According to r²SCAN, Mn5PdCo6 (space group Cmmm) has a magnetic moment of 2.3 μB/atom.

At the r²SCAN level, Cs2NbVS4 (space group P-6m2) shows a K0 of 70 GPa.

At the LDA level, orthorhombic lithium orthotantalate (space group Pmn21) (under an applied pressure of 2.5 GPa) shows a conduction-band effective mass of 1.04 m₀.

According to GGA-PBEsol, tetragonal NiMo8 (space group I4/mmm) has a D(E) averaged from about 0.2 eV below to about 0.2 eV above EF of 1.093 states/eV per atom, a VRH shear modulus G of 87.27 GPa, a Young's modulus (Voigt–Reuss–Hill average) of 236.1 GPa, a c11 of 374.6 GPa, a c12 of 213.0 GPa and a c13 of 204.3 GPa.